## BeGeAsP (space group Cc), Be vacancy
the study of a defect (r2SCAN, against HSE06's band edges) results
defect's formation energy in mid-gap, under the growth that favours it: 2.07 eV

## pseudowollastonite-type SrSiO$_3$, interstitial chlorine
the study of a defect (r2SCAN, against HSE06's band edges) results
defect's formation energy in mid-gap, under the growth that favours it: 1.07 eV
interstitial's formation energy in mid-gap, from its element: -0.18 eV

## Mg$_2$Sn$_2$AsP$_3$ (space group C2), indium dopant on a tin site
the study of a defect (r2SCAN+rVV10, against HSE06's band edges) results
defect's formation energy in mid-gap, under the growth that favours it: 0.54 eV
defect's formation energy in mid-gap on its cheapest site, under the growth that favours it: 0.54 eV

## ferroelectric orthorhombic ZrO$_2$, interstitial cobalt
the study of a defect (r2SCAN, against HSE06's band edges) results
defect's formation energy in mid-gap, under the growth that favours it: 2.62 eV
interstitial's formation energy in mid-gap, from its element: 2.62 eV

## InAlN$_2$ (space group Pmc2$_1$), interstitial magnesium
the study of a defect (r2SCAN, against HSE06's band edges) results
defect's formation energy in mid-gap, under the growth that favours it: 2.07 eV
interstitial's formation energy in mid-gap, from its element: 0.67 eV

## beta-Bi$_2$Ti$_4$O$_{11}$, zinc dopant on a titanium site
the study of a defect (r2SCAN, against HSE06's band edges) results
defect's formation energy in mid-gap, under the growth that favours it: 1.38 eV

## Cu$_2$MgSiS$_4$ (space group Pmn2$_1$), interstitial carbon
the study of a defect (r2SCAN, against HSE06's band edges) results
defect's formation energy in mid-gap, under the growth that favours it: 3.59 eV
interstitial's formation energy in mid-gap, from its element: 3.59 eV

## Hf$_3$GeO$_8$ (space group I$\bar{4}$2m), interstitial sodium
the study of a defect (r2SCAN, against HSE06's band edges) results
defect's formation energy in mid-gap, under the growth that favours it: 3.30 eV
interstitial's formation energy in mid-gap, from its element: 1.54 eV

## As$_4$S$_4$ (space group C2/c), interstitial zinc
the study of a defect (r2SCAN+rVV10, against HSE06's band edges) results
defect's formation energy in mid-gap, under the growth that favours it: 2.66 eV
interstitial's formation energy in mid-gap, from its element: 1.03 eV

## MgB$_7$ (space group Imma), interstitial carbon
the study of a defect (r2SCAN, against HSE06's band edges) results
defect's formation energy in mid-gap, under the growth that favours it: 3.98 eV
interstitial's formation energy in mid-gap, from its element: 3.50 eV

## InGa$_3$O$_6$ (space group P$\bar{1}$), interstitial copper
the study of a defect (r2SCAN, against HSE06's band edges) results
defect's formation energy in mid-gap, under the growth that favours it: 1.00 eV
interstitial's formation energy in mid-gap, from its element: 1.00 eV

## Pb$_2$ZrTiO$_6$ (space group I4mm), sodium dopant on a lead site
the study of a defect (r2SCAN, against HSE06's band edges) results
defect's formation energy in mid-gap, under the growth that favours it: -0.11 eV

## CdZn4Se4S (space group Imm2), Cu on Cd's site
the study of a defect (r2SCAN, against HSE06's band edges, with one trapped carrier's self-interaction removed) results
defect's formation energy in mid-gap, under the growth that favours it: 0.19 eV

## LiNbO3-type ZnSnO$_3$ (space group R3c), interstitial gallium
the study of a defect (r2SCAN, against HSE06's band edges) results
defect's formation energy in mid-gap, under the growth that favours it: -1.13 eV
interstitial's formation energy in mid-gap, from its element: -2.33 eV

## TeS$_2$ (space group R$\bar{3}$m), interstitial silver
the study of a defect (r2SCAN+rVV10, against HSE06's band edges) results
defect's formation energy in mid-gap, under the growth that favours it: -0.51 eV
interstitial's formation energy in mid-gap, from its element: -0.79 eV

## Mg3HgTe4 (space group P-43m), Ag on Mg's site
the study of a defect (r2SCAN+rVV10, against HSE06's band edges, with one trapped carrier's self-interaction removed) results
defect's formation energy in mid-gap, under the growth that favours it: 0.53 eV

## Sb$_4$Se$_3$S$_3$ (space group Pmc2$_1$), interstitial zinc
the study of a defect (r2SCAN+rVV10, against HSE06's band edges) results
defect's formation energy in mid-gap, under the growth that favours it: 0.86 eV
interstitial's formation energy in mid-gap, from its element: -0.55 eV

## Ba$_3$ScBi$_3$ (space group Cmce), lead dopant on a bismuth site
the study of a defect (r2SCAN+rVV10, against HSE06's band edges, with one trapped carrier's self-interaction removed) results
defect's formation energy in mid-gap, under the growth that favours it: 0.69 eV

## ZnIn2GeN4 (space group I-42m), Ge on In's site
the study of a defect (r2SCAN, against HSE06's band edges) results
defect's formation energy in mid-gap, under the growth that favours it: -1.19 eV

## Ca$_5$Sn$_2$As$_6$ (space group Pbam), carbon dopant on an arsenic site
the study of a defect (r2SCAN+rVV10, against HSE06's band edges) results
defect's formation energy in mid-gap, under the growth that favours it: 2.68 eV

## scheelite-type YVO$_4$, palladium dopant on an yttrium site
the study of a defect (r2SCAN, against HSE06's band edges) results
defect's formation energy in mid-gap, under the growth that favours it: 1.87 eV

## CuGaSeS (space group I212121), As on S's site
the study of a defect (r2SCAN, against HSE06's band edges) results
defect's formation energy in mid-gap, under the growth that favours it: 0.55 eV

## Sc3RhO6 (space group R-3), Ir on Sc's site
the study of a defect (r2SCAN, against HSE06's band edges) results
defect's formation energy in mid-gap, under the growth that favours it: 1.88 eV
defect's formation energy in mid-gap on its cheapest site, under the growth that favours it: 1.88 eV

## Ba$_3$Mo$_2$O$_9$ (space group R$\bar{3}$c), rubidium dopant on a barium site
the study of a defect (r2SCAN, against HSE06's band edges) results
defect's formation energy in mid-gap, under the growth that favours it: 0.85 eV